Q: What does r2SCAN+D3(BJ) give for Pt$_{5}$S$_{3}$Se$_{6}$Te in P3m1 (biaxially strained by +0.75% in the (0001) plane)?
A: The lattice constant a is 3.741 Å, the lattice constant c is 25.23 Å, the density is 9.087 g/cm³, the mean distance to the nearest neighbour is 2.495 Å, the shortest distance from S to its first shell of neighbours is 2.447 Å and the longest distance from S to its first shell of neighbours is 2.469 Å.

Task: estimate the HSE12 result for Lu6O3N2 in C2/m.
Answer: density of states within about 0.4 eV of the Fermi level 0.268 states/eV per atom